{"compound": "Bi2AgSe3Cl (010)", "space_group": "P21/m", "system": "4.1 Å slab", "method": "DFT-LDA", "electron affinity χ [eV]": 4.29}
{"compound": "SrCaAl2O5", "space_group": "Cm", "method": "DFT-LDA", "calculated electronic band gap [eV]": 3.33}
{"compound": "Al5P3As2", "space_group": "C2", "system": "(100) surface, 4.4 Å film", "method": "DFT-LDA", "work function Φ [eV]": 4.94}
{"compound": "NaTl2AlF6", "space_group": "Fm-3m", "system": "(110) surface, 11.7 Å film", "method": "HSE", "electron affinity χ [eV]": 2.31}
{"compound": "ZrInTe", "space_group": "P4/nmm", "system": "P substituting for Te, 1 in 8", "method": "r²SCAN+SOC", "energy of substitution [eV]": 0.32}
{"compound": "ordered Rb2AlIn0.5Ga1.5", "space_group": "Cm", "method": "r²SCAN", "ΔE_f [eV atom⁻¹]": -0.16}
{"compound": "Cs2PoAt6 (111)", "space_group": "Fm-3m", "system": "13.8 Å slab", "method": "HSE", "mean nearest-neighbour distance [Å]": 3.338, "slab thickness between the outermost nuclei [Å]": 10.68, "minimum distance between any two atoms [Å]": 3.081}
{"compound": "Co3FeGe (001)", "space_group": "Cmcm", "system": "4.0 Å slab", "method": "GGA-PBEsol", "magnetic moment [Bohr magnetons per atom]": 1.35}
{"compound": "NbOBr2", "space_group": "C2", "system": "two-dimensional structure, 2-layer", "method": "HSE06+D3", "calculated electronic band gap [eV]": 1.93}
{"compound": "Pt4MgCa2Si3", "space_group": "P-4m2", "method": "r²SCAN+rVV10", "density of states within about 0.4 eV of the Fermi energy [states/eV per atom]": 0.482}
{"compound": "PtSrH4", "space_group": "Immm", "system": "neutral Cu in an interstitial position, 36-atom simulation cell", "method": "GGA-PBEsol", "remark": "doubtful", "net spin magnetisation per cell [μ_B]": 0.008, "largest atomic spin magnetic moment [μ_B]": 0.000}
{"compound": "Pt6CuSb", "space_group": "P4/mmm", "system": "Zn substituting for Pt (next to 4 Cu and 8 Pt), 1 in 24", "method": "GGA-PBEsol", "energy of substitution [eV]": -0.84}
{"compound": "Sc4Co2Cu", "space_group": "R-3m", "system": "(10-11) surface, 11.2 Å film", "method": "HSE", "work function Φ [eV]": 3.00}
{"compound": "FeYB (100)", "space_group": "P4/nmm", "system": "3.5 Å slab", "method": "mBEEF", "magnetic moment [Bohr magnetons per atom]": 0.27}
{"compound": "ZnPS3", "space_group": "P-1", "system": "two-dimensional structure, 2-layer", "method": "HSE06+D3", "mean nearest-neighbour distance [Å]": 2.070, "geometric thickness (center to center of the outermost atoms) [Å]": 10.92, "mean layer spacing [Å]": 6.788}
{"compound": "SnNiU", "space_group": "F-43m", "system": "Zn substituting for Ni, on 1 of 8 sublattice sites", "method": "GGA-PBEsol", "energy of substitution [eV]": 1.18}
{"compound": "CoLaGeN", "space_group": "P4/nmm", "method": "HSE", "density of states within about 0.4 eV of the Fermi energy [states/eV per atom]": 0.297}
{"compound": "Ag3AsSe4", "space_group": "Pmn21", "system": "W substituting for As, on 1 of 4 sublattice sites", "method": "r²SCAN", "calculated largest energy gap near the Fermi level [eV]": 0.294, "calculated highest occupied to lowest unoccupied eigenvalue gap [eV]": 0.000}
{"compound": "TaSn2PtSe8", "space_group": "Pm", "system": "sheet, 1 layer", "method": "r²SCAN+D3(BJ)", "mean nearest-neighbour distance [Å]": 2.587, "geometric thickness (center to center of the outermost atoms) [Å]": 3.255, "lattice constant a [Å]": 3.709, "lattice parameter b [Å]": 13.08}
{"compound": "Al3Nb5 (101)", "space_group": "I4/mcm", "system": "6.8 Å slab", "method": "PET-OMAD-S (machine-learned potential)", "surface energy [J/m²]": 2.13}
{"compound": "Tl9Pd13", "space_group": "P-3m1", "system": "neutral Tl vacancy (site 2 of 3), Tl-rich environment, 44 atoms per supercell", "method": "GAM", "remark": "doubtful: it includes the strain energy of another functional's geometry", "ΔE_f [eV]": 0.93}
{"compound": "Ruddlesden–Popper Sr3Ti2O7", "space_group": "I4/mmm", "system": "P substituting for O (site 1 of 3), 1 in 28", "method": "TASK", "net spin magnetisation per cell [μ_B]": 1, "largest atomic spin magnetic moment [μ_B]": 0.377}
{"compound": "NiZr2P2 (11-20)", "space_group": "P63/mmc", "system": "7.5 Å slab", "method": "GGA-PBEsol", "surface energy [J/m²]": 2.25}
{"compound": "rutile-type PdF2 (001)", "space_group": "P42/mnm", "system": "3.5 Å slab", "method": "WC", "remark": "doubtful", "work function Φ [eV]": 5.60}